Relaxed structures from a DFT study of a free-standing (111) film of 6 cation layers cut from monoclinic (P21/c) ZrO2; bare, doped with 2 La for Zr and 1 O vacancy per 49 Å² cell

They can include metastable forms, forms that only their symmetry keeps from distorting, and reference structures, such as a clean host or a free molecule. Many lattices were held, and may come from another functional. Learned potentials proposed many of the starting structures, and made any amorphous part.

A film (2 La, 47 O and 22 Zr atoms), relaxed in r2SCAN+rVV10:
71
Lattice="7.3283 0 0 -3.1496 6.743 0 0 0 30.5" pbc="T T F"
O -1.177 6.112 6.982
O 1.755 5.436 7.244
O -0.336 1.243 7.316
O 3.472 2.075 7.498
Zr 1.642 1.073 7.928
Zr 5.234 0.675 7.983
Zr 3.188 4.131 8.247
Zr -0.146 4.875 8.176
O 1.278 3.247 8.592
O 5.257 4.118 8.631
O 0.134 6.665 9.105
O 3.125 5.991 9.242
O 5.489 1.634 9.778
O 1.112 0.986 9.979
O 3.271 3.442 10.202
O -0.166 4.417 10.389
Zr 5.296 3.427 10.714
Zr 1.359 2.958 10.829
Zr 6.554 0.225 11.001
Zr -0.489 6.527 11.119
O -2.385 5.538 11.449
O 1.509 6.545 11.636
O -0.469 2.214 11.837
O 2.407 1.544 12.094
O 1.816 3.977 12.572
O 4.701 3.274 12.798
O -0.427 5.67 13.092
O 3.47 6.696 13.25
Zr 1.571 5.713 13.618
Zr -2.34 5.241 13.682
Zr 2.832 2.545 13.848
Zr 6.254 2.061 13.897
O 4.361 1.094 14.283
O 0.92 2.126 14.449
O 3.121 4.497 14.71
O -1.329 3.804 14.93
O -1.936 6.257 15.429
O 0.984 5.584 15.684
O 6.313 1.262 15.923
O 2.89 2.238 16.087
Zr 0.978 1.29 16.446
Zr 4.432 0.794 16.529
Zr -0.892 4.793 16.667
Zr 2.525 4.356 16.795
O 0.646 3.393 17.113
O 4.543 4.351 17.313
O 2.546 0.033 17.491
O 2.344 6.121 17.796
O 4.67 1.725 18.348
O 0.448 1.156 18.52
O 2.571 3.58 18.837
O -0.808 4.536 18.941
Zr 4.609 3.544 19.303
Zr 0.705 3.074 19.513
Zr -1.135 6.672 19.463
Zr 5.788 0.363 19.611
O 4.399 5.721 20.045
O 0.759 6.51 20.23
O 6.129 2.312 20.269
O 1.78 1.481 20.752
O 3.98 3.483 21.301
O 0.815 3.82 21.378
O 6.012 0.153 21.791
Zr 4.077 5.308 22.165
Zr 2.233 2.578 22.53
La 6.014 2.45 22.646
La 0.73 5.932 22.62
O -1.456 5.031 22.898
O 3.813 1.465 23.191
O 2.617 4.539 23.32
O 0.695 1.929 23.518

A film (2 La, 47 O and 22 Zr atoms), relaxed in r2SCAN+rVV10:
71
Lattice="7.3283 0 0 -3.1496 6.743 0 0 0 30.7" pbc="T T F"
O -1.19 6.16 7.014
O -0.344 1.308 7.344
O 1.749 5.487 7.272
O 3.462 2.125 7.531
Zr 5.229 0.725 8.009
Zr 1.633 1.123 7.956
Zr -0.155 4.921 8.205
Zr 3.183 4.185 8.277
O 1.275 3.3 8.624
O 5.253 4.157 8.658
O 0.13 6.71 9.131
O 3.139 6.053 9.255
O 5.468 1.676 9.815
O 1.109 1.038 10.007
O 3.261 3.525 10.239
O -0.178 4.461 10.424
Zr 5.289 3.472 10.744
Zr 1.356 3.006 10.859
Zr 6.548 0.27 11.029
Zr -0.491 6.577 11.145
O -2.383 5.589 11.478
O 1.513 6.552 11.652
O -0.47 2.247 11.869
O 2.446 1.61 12.093
O 1.763 3.997 12.632
O 4.7 3.323 12.825
O -0.441 5.796 13.141
O 3.458 6.726 13.285
Zr 1.568 5.749 13.647
Zr -2.34 5.283 13.7
Zr 6.27 2.102 13.938
Zr 2.832 2.566 13.879
O 4.39 1.144 14.324
O 0.942 2.082 14.479
O 3.128 4.505 14.732
O -1.24 3.887 14.887
O -2.025 6.262 15.504
O 1.011 5.635 15.714
O 6.313 1.415 16.012
O 2.882 2.24 16.124
Zr 0.999 1.311 16.509
Zr 4.453 0.814 16.576
Zr -0.907 4.821 16.674
Zr 2.556 4.374 16.811
O 0.66 3.449 17.121
O 4.574 4.208 17.294
O 2.559 0.014 17.506
O 2.535 6.178 17.743
O 4.558 1.632 18.47
O 0.634 1.265 18.681
O 2.567 3.6 18.869
O -0.85 4.55 18.944
Zr 4.588 3.509 19.336
Zr 0.651 3.235 19.493
Zr 5.85 0.34 19.633
Zr -1.056 6.644 19.551
O 4.424 5.69 20.022
O 0.924 6.196 20.128
O 6.153 2.323 20.248
O 2.081 0.942 21.231
O 3.999 3.448 21.33
O 0.909 3.594 21.412
O 6.069 0.165 21.78
Zr 4.134 5.294 22.17
La 0.739 5.995 22.569
La 6.13 2.443 22.695
Zr 2.333 2.519 22.68
O -1.393 4.944 22.89
O 3.96 1.467 23.344
O 2.663 4.569 23.313
O 0.773 1.984 23.686

A film (2 La, 47 O and 22 Zr atoms), relaxed in r2SCAN+rVV10:
71
Lattice="7.3283 0 0 -3.1496 6.743 0 0 0 30.5" pbc="T T F"
O -1.305 6.132 7.023
O 1.644 5.466 7.283
O -0.449 1.302 7.35
O 3.354 2.1 7.543
Zr 5.128 0.704 8.019
Zr 1.527 1.098 7.963
Zr -0.262 4.895 8.212
Zr 3.079 4.166 8.288
O 1.175 3.278 8.636
O 5.154 4.118 8.666
O 0.026 6.68 9.136
O 3.063 6.044 9.245
O 5.348 1.641 9.836
O 1.01 1.016 10.018
O 3.155 3.539 10.258
O -0.283 4.428 10.438
Zr 5.189 3.44 10.753
Zr 1.257 2.976 10.865
Zr 6.449 0.234 11.041
Zr -0.588 6.552 11.15
O -2.471 5.564 11.49
O 1.424 6.477 11.645
O -0.563 2.201 11.879
O 2.413 1.608 12.059
O 1.614 3.933 12.675
O 4.622 3.297 12.843
O -0.548 5.852 13.172
O 3.356 6.675 13.302
Zr -2.418 5.243 13.717
Zr 1.472 5.705 13.652
Zr 2.749 2.509 13.877
Zr 6.192 2.071 13.965
O 4.326 1.116 14.35
O 0.882 1.934 14.467
O 3.055 4.431 14.721
O -1.233 3.882 14.861
O -2.237 6.127 15.593
O 0.929 5.601 15.686
O 6.219 1.5 16.068
O 2.805 2.185 16.138
Zr 0.929 1.218 16.494
Zr 4.365 0.774 16.594
Zr -0.947 4.757 16.71
Zr 2.575 4.342 16.791
O 0.728 3.431 17.169
O 4.556 4.012 17.356
O -0.638 6.672 17.451
O 2.491 6.182 17.581
O 0.522 1.265 18.59
O 4.327 1.514 18.744
O -0.865 4.389 18.9
O 2.592 3.893 18.989
Zr 0.719 3.15 19.379
Zr 4.61 3.435 19.446
La 6.004 0.081 19.731
La -0.824 6.73 19.837
O 4.6 5.38 20.477
O -1.033 2.441 20.609
O 1.703 2.096 20.841
O 1.023 5.556 20.813
O 4.022 3.114 21.594
O 6.12 0.027 22.277
O -0.863 6.715 22.398
Zr 4.216 4.988 22.452
Zr 2.315 2.097 22.709
Zr 5.936 2.236 22.666
Zr 1.07 5.99 22.744
O 2.353 4.366 23.235
O 0.456 2.112 23.401
O -1.595 4.136 23.375
O 4.224 1.264 23.477

A film (2 La, 47 O and 22 Zr atoms), relaxed in r2SCAN+rVV10:
71
Lattice="7.3283 0 0 -3.1496 6.743 0 0 0 30.6" pbc="T T F"
O -1.292 6.168 6.993
O -0.437 1.337 7.32
O 1.656 5.502 7.251
O 3.367 2.135 7.511
Zr 1.539 1.135 7.932
Zr 5.14 0.74 7.987
Zr -0.249 4.93 8.181
Zr 3.092 4.203 8.256
O 1.187 3.314 8.604
O 5.165 4.154 8.634
O 0.038 6.715 9.105
O 3.073 6.078 9.214
O 5.36 1.677 9.804
O 1.021 1.051 9.987
O 3.166 3.572 10.226
O -0.272 4.463 10.406
Zr 5.199 3.475 10.722
Zr 1.268 3.012 10.834
Zr 6.458 0.269 11.009
Zr -0.578 6.585 11.12
O -2.463 5.597 11.458
O 1.433 6.515 11.615
O -0.553 2.236 11.848
O 2.418 1.64 12.031
O 1.628 3.969 12.642
O 4.63 3.33 12.811
O -0.538 5.878 13.138
O 3.366 6.711 13.271
Zr 1.482 5.74 13.623
Zr -2.411 5.277 13.684
Zr 2.758 2.544 13.848
Zr 6.199 2.105 13.932
O 4.333 1.151 14.32
O 0.888 1.977 14.438
O 3.064 4.467 14.691
O -1.231 3.913 14.831
O -2.218 6.17 15.551
O 0.938 5.635 15.657
O 6.228 1.529 16.038
O 2.812 2.221 16.109
Zr 0.937 1.253 16.462
Zr 4.373 0.812 16.568
Zr -0.942 4.787 16.677
Zr 2.576 4.38 16.763
O 0.73 3.46 17.14
O 4.557 4.078 17.325
O -0.632 6.704 17.422
O 2.485 6.217 17.564
O 0.533 1.298 18.567
O 4.339 1.569 18.703
O -0.85 4.411 18.871
O 2.591 3.914 18.955
Zr 0.73 3.172 19.352
Zr 4.614 3.485 19.428
La 5.998 0.126 19.712
La 2.328 0.007 19.787
O 4.595 5.469 20.391
O -1.011 2.474 20.595
O 1.768 2.104 20.828
O 1.032 5.581 20.755
O 4.083 3.269 21.54
O 6.107 0.048 22.315
Zr 4.43 5.173 22.441
O -1.054 6.284 22.4
Zr 5.857 2.239 22.631
Zr 2.314 2.377 22.689
Zr 1.012 5.938 22.684
O 2.316 4.398 23.206
O 4.014 1.224 23.263
O 0.432 2.197 23.284
O 5.47 3.94 23.607

A film (2 La, 47 O and 22 Zr atoms), relaxed in r2SCAN+rVV10:
71
Lattice="7.3283 0 0 -3.1496 6.743 0 0 0 30.7" pbc="T T F"
O -1.349 6.103 6.996
O 1.606 5.442 7.25
O -0.489 1.284 7.321
O 3.316 2.071 7.512
Zr 1.487 1.072 7.931
Zr 5.088 0.681 7.986
Zr -0.3 4.865 8.18
Zr 3.043 4.144 8.256
O 1.141 3.253 8.604
O 5.117 4.083 8.633
O -0.011 6.649 9.103
O 3.035 6.021 9.206
O 5.297 1.606 9.81
O 0.974 0.989 9.986
O 3.115 3.523 10.229
O -0.324 4.396 10.405
Zr 5.148 3.409 10.72
Zr 1.221 2.947 10.833
Zr 6.41 0.2 11.009
Zr -0.625 6.522 11.117
O -2.507 5.536 11.457
O 1.39 6.423 11.608
O -0.602 2.166 11.839
O 2.385 1.58 12.022
O 1.563 3.889 12.654
O 4.584 3.266 12.812
O -0.583 5.832 13.138
O 3.312 6.639 13.274
Zr 1.432 5.662 13.618
Zr 4.877 5.213 13.686
Zr 6.148 2.052 13.918
Zr 2.702 2.462 13.858
O 4.29 1.076 14.31
O 0.835 1.883 14.426
O 3.012 4.386 14.692
O -1.242 3.867 14.808
O -2.247 6.088 15.551
O 0.907 5.55 15.686
O 6.164 1.563 16.026
O 2.74 2.12 16.123
Zr 4.364 0.713 16.538
Zr 0.851 1.166 16.459
Zr -1.036 4.652 16.713
Zr 2.503 4.329 16.756
O 0.652 3.36 17.17
O 4.484 3.933 17.297
O 2.693 6.218 17.411
O -0.693 6.585 17.416
O 0.643 1.167 18.602
O 4.202 1.203 18.63
O 2.341 4.217 19.014
O -0.806 4.533 18.985
Zr 0.677 3.104 19.407
Zr 2.444 0.076 19.466
La 4.392 3.295 19.619
La 2.851 6.643 19.703
O 2.268 1.926 20.515
O -0.995 2.171 20.501
O 0.758 6.2 20.712
O -2.261 6.047 20.757
O 0.741 3.708 21.527
O 4.32 2.918 22.216
Zr -0.968 2.797 22.423
O 2.894 6.262 22.441
Zr 2.339 2.443 22.57
Zr 0.967 5.527 22.646
Zr -2.391 6.239 22.699
O 2.739 0.421 23.078
O 0.402 1.508 23.166
O -1.091 4.681 23.19
O 1.897 4.023 23.704

A film (2 La, 47 O and 22 Zr atoms), relaxed in r2SCAN+rVV10:
71
Lattice="7.3283 0 0 -3.1496 6.743 0 0 0 30.7" pbc="T T F"
O -1.106 6.128 7.022
O 1.803 5.438 7.282
O -0.311 1.202 7.352
O 3.522 2.088 7.541
Zr 5.243 0.686 8.031
Zr 1.657 1.083 7.963
Zr -0.091 4.9 8.224
Zr 3.225 4.126 8.28
O 1.313 3.25 8.624
O 5.292 4.157 8.668
O 0.195 6.686 9.17
O 3.049 5.938 9.363
O 5.551 1.637 9.801
O 1.099 0.948 9.953
O 3.328 3.398 10.235
O -0.114 4.445 10.428
Zr 5.348 3.444 10.728
Zr 1.411 2.982 10.865
Zr 6.612 0.207 11.045
Zr -0.428 6.53 11.183
O -2.313 5.539 11.507
O -0.425 2.226 11.814
O 4.682 0.064 11.898
O 2.238 1.503 12.06
O 1.819 4.087 12.592
O 4.818 3.308 12.821
O -0.373 5.738 13.241
O 3.574 6.69 13.319
Zr 6.284 2.074 13.792
Zr -2.289 5.22 13.794
Zr 1.637 5.703 13.792
La 2.863 2.373 14.041
O 0.649 2.167 14.695
O 4.865 0.99 14.923
O 3.119 4.633 14.93
O -1.487 3.651 15.134
O -1.745 6.181 15.504
O 0.878 5.462 15.933
O 2.794 2.239 16.482
La 0.475 1.052 16.76
Zr -1 4.695 16.835
Zr 4.07 0.68 16.908
Zr 2.435 4.313 16.97
O 0.507 3.398 17.49
O 4.455 4.396 17.542
O 2.582 6.353 17.741
O -0.685 6.622 17.887
O 4.784 1.778 18.505
O 0.384 1.138 19.069
O 2.476 3.814 19.064
O -0.963 4.481 19.313
Zr 4.508 3.556 19.542
Zr 0.654 3.137 19.711
Zr 5.865 0.352 19.821
Zr -1.24 6.612 20.006
O 4.22 5.647 20.298
O 0.834 6.484 20.394
O 6.028 2.272 20.68
O 1.935 1.763 20.854
O 0.83 4.013 21.536
O 3.954 3.426 21.582
O 5.931 0.05 22.065
O -1.185 6.018 22.055
Zr 0.91 5.911 22.418
Zr 4.234 5.186 22.52
Zr 5.609 2.232 22.739
Zr 2.012 2.609 22.693
O 3.788 1.236 23.174
O 0.259 1.97 23.335
O 2.339 4.615 23.429
O 5.314 3.953 23.678

A film (2 La, 47 O and 22 Zr atoms), relaxed in r2SCAN+rVV10:
71
Lattice="7.3283 0 0 -3.1496 6.743 0 0 0 30.6" pbc="T T F"
O -1.405 6.158 6.977
O 1.6 5.525 7.215
O -0.519 1.474 7.278
O 3.291 2.148 7.48
Zr 5.066 0.791 7.941
Zr 1.446 1.156 7.874
Zr -0.305 4.925 8.127
Zr 3.054 4.246 8.239
O 1.179 3.349 8.605
O 5.131 4.092 8.606
O 0.018 6.69 9.037
O 3.154 6.17 9.056
O 5.152 1.616 9.824
O 1.011 1.088 9.899
O 3.114 3.812 10.267
O -0.315 4.457 10.362
Zr 5.174 3.479 10.694
Zr 1.241 3.019 10.787
Zr 6.45 0.23 10.915
Zr -0.499 6.599 11.054
O -2.347 5.69 11.428
O -0.559 2.174 11.632
O 1.485 6.233 11.577
O 2.566 1.735 11.765
O 4.79 3.522 12.823
O 1.22 3.779 12.995
O 3.365 6.631 13.114
O -0.458 6.153 13.204
Zr -2.341 5.458 13.658
Zr 1.546 5.716 13.691
La 2.918 2.335 13.918
La -0.751 2.237 13.994
O 4.649 0.966 14.628
O 3.207 4.685 14.86
O 1.063 0.719 14.955
O -1.28 4.358 15.086
O 1.053 5.572 15.961
O 2.933 2.252 16.432
O 6.38 1.813 16.455
Zr 4.597 0.832 16.74
Zr 1.062 1.337 16.861
Zr 2.718 4.412 16.91
Zr -0.686 4.678 16.939
O 0.868 3.395 17.39
O 4.686 4.353 17.496
O -0.691 6.644 17.679
O 2.657 6.247 17.874
O 4.69 1.674 18.684
O 0.547 1.16 18.905
O 2.689 3.767 19.064
O -0.714 4.449 19.211
Zr 4.687 3.52 19.505
Zr 0.881 3.127 19.713
Zr 6.004 0.35 19.789
Zr -1.048 6.605 19.921
O 4.442 5.658 20.243
O 0.999 6.385 20.377
O 6.257 2.272 20.652
O 2.05 1.698 20.835
O 4.123 3.4 21.536
O 1.005 3.958 21.539
O 6.099 0.021 22.019
O -1.002 5.983 21.999
Zr 1.076 5.878 22.39
Zr 4.42 5.168 22.459
Zr 5.81 2.211 22.703
Zr 2.201 2.575 22.686
O 3.971 1.218 23.136
O 0.448 1.931 23.331
O 2.53 4.581 23.396
O -1.822 3.934 23.623

A film (2 La, 47 O and 22 Zr atoms), relaxed in r2SCAN+rVV10:
71
Lattice="7.3283 0 0 -3.1496 6.743 0 0 0 30.7" pbc="T T F"
O -1.436 6.214 6.981
O 1.628 5.564 7.275
O -0.507 1.46 7.416
O 3.259 2.153 7.542
Zr 1.483 1.184 8.002
Zr 5.105 0.746 8.051
Zr -0.396 4.912 8.082
Zr 3.045 4.232 8.288
O 1.11 3.387 8.596
O 5.104 4.058 8.586
O -0.064 6.684 9.023
O 3.197 6.151 9.184
O 5.118 1.571 9.974
O 1.18 1.208 10.188
O 3.09 3.544 10.263
O -0.46 4.46 10.382
Zr 1.116 3.205 10.861
Zr 5.061 3.432 10.877
Zr -0.602 6.493 11.009
Zr 6.341 0.251 11.089
O -2.467 5.581 11.423
O 1.406 5.969 11.386
O -0.584 2.288 11.844
O 1.762 3.458 12.708
O 2.56 0.368 12.921
O 4.58 3.13 12.921
O 6.296 0.136 13.2
La 1.223 5.583 13.835
La -2.462 5.483 13.912
Zr 6.255 2.118 14.136
Zr 2.798 2.344 14.147
O 0.918 1.721 14.642
O 4.441 1.212 14.723
O -0.764 4.06 14.823
O 3.005 4.296 14.971
O -2.056 6.152 16.041
O 1.039 5.665 16.18
O 6.321 1.579 16.262
O 2.815 2.131 16.411
Zr 0.968 1.251 16.827
Zr 4.5 0.843 16.906
Zr -0.797 4.82 17.034
Zr 2.633 4.356 17.076
O 0.758 3.402 17.455
O 4.675 4.038 17.487
O 2.675 6.191 18.005
O -0.518 6.727 17.966
O 4.769 1.656 18.77
O 0.5 1.158 18.903
O 2.68 3.677 19.11
O -0.771 4.468 19.239
Zr 4.695 3.497 19.587
Zr 0.822 3.101 19.727
Zr 6.02 0.322 19.887
Zr -1.048 6.621 20.01
O 4.431 5.633 20.311
O 0.992 6.42 20.482
O -1.067 2.284 20.731
O 1.981 1.694 20.894
O 4.105 3.38 21.608
O 1.019 3.976 21.551
O 6.105 0.017 22.114
O -1.019 5.956 22.104
Zr 4.405 5.154 22.539
Zr 1.058 5.869 22.471
Zr 2.164 2.588 22.737
Zr 5.774 2.202 22.784
O 3.942 1.207 23.201
O 0.418 1.965 23.402
O 2.497 4.57 23.469
O 5.456 3.913 23.719
